Simulation summary

Task: estimate the ωB97M(2) with measured sublimation enthalpies and rev-vdW-DF2's formation energy of the solid result for the reaction Ti(CH3)2Cp2(g) + 3/2 SiH3Cl(g) → TiSi(s) + 16/7 CpH(g) + 1/2 SiHCl3(g) + 2 H2(g) + 4/7 CH4(g) (remark: the same calculation in ωB97M-V missed its lab check).
Answer: change in enthalpy on reaction, ΔH, at 298 K 0.38 eV

Q: What does ωB97M(2) with measured sublimation enthalpies give for the reaction MoO2(acac)2(g) + 3 HCOOH(g) → Mo(s) + 2 CH2CCHC(CH2)OH(g) + 3 CO2(g) + 4 H2O(g) (acac: acetylacetonate) (remark: the same calculation in ωB97M-V missed its lab check)?
A: The change in enthalpy on reaction, ΔH, at 298 K is 4.27 eV.

Task: estimate the CCSD(T) with measured sublimation enthalpies and rev-vdW-DF2's formation energy of the solid result for the reaction Al(CH3CH(CH2)CH3)3(g) + NiCp(NO)(g) → NiAl(s) + 4/5 CpH(g) + CH3CH(CH3)CH3(g) + 2 CH3C(CH2)CH3(g) + CO(g) + 3/5 H2(g) + 1/2 N2(g).
Answer: change in enthalpy on reaction, ΔH, at 298 K -2.22 eV

Task: estimate the ωB97M-V with measured sublimation enthalpies and rev-vdW-DF2's formation energy of the solid result for the reaction Mo((CH3)3CN)2(N(CH3)2)2(g) + 2 SiH4(g) → MoSi2(s) + 2 (CH3)3CNH2(g) + 2 CH3NCH2(g) + 3 H2(g) (remark: this method missed its lab check).
Answer: change in enthalpy on reaction, ΔH, at 298 K -2.50 eV

Task: estimate the ωB97M-V with measured sublimation enthalpies result for the reaction Ru(dmpd)2(g) + 3 HCHO(g) → Ru(s) + 2 CH3CCH(g) + 4 C2H2(g) + 3 CO(g) + 6 H2(g) (dmpd: 2,4-dimethylpentadienyl) (remark: this method missed its lab check).
Answer: change in enthalpy on reaction, ΔH, at 298 K 11.97 eV

Q: What does CCSD(T) with measured sublimation enthalpies give for the reaction Ni(Me-amd)2(g) + 15 O3(g) → Ni(s) + 4 CO2(g) + 4 HCN(g) + 15 O2(g) + 7 H2O(g) (Me-amd: N,N'-dimethylacetamidinate)?
A: The change in enthalpy on reaction, ΔH, at 298 K is -53.01 eV.

Q: What does ωB97M-V with measured sublimation enthalpies give for the reaction WCl5(g) + 5/2 chd(g) → W(s) + 5/2 C6H6(g) + 5 HCl(g) (chd: 1,3-cyclohexadiene) (remark: this method missed its lab check)?
A: The change in enthalpy on reaction, ΔH, at 298 K is -0.87 eV.

Q: What does ωB97M-V with measured sublimation enthalpies and rev-vdW-DF2's formation energy of the solid give for the reaction Sc(MeCp)3(g) + SiH3Cl(g) → ScSi(s) + 3 cyclo[C(CH2)CHCHCHCH](g) + 5/2 H2(g) + HCl(g) (remark: this method missed its lab check)?
A: The change in enthalpy on reaction, ΔH, at 298 K is 6.11 eV.